DFT results

## cluster of 2 Al atoms on the bare monoclinic HfO2(-111) surface, most stable flat-lying geometry
r2SCAN+rVV10 results
smallest Al-Al separation within the cluster: 2.45 Å
nearest-neighbour distance to surface O: 1.76 Å
total Bader charge of the cluster: 1.20 e
cluster-projected net spin moment, Hirshfeld scheme: 0.0 Bohr magnetons
binding energy of the cluster to the surface, relative to the free cluster in the same frozen geometry (positive if bound): 3.38 eV

## the reaction C2H5* → CH3CH* + H* on Al/Ir-terminated IrAl(110)
r2SCAN+rVV10//rev-vdW-DF2 results
remark: the same calculation in rev-vdW-DF2 missed its lab check
E_a from the adsorbed reactant: 0.40 eV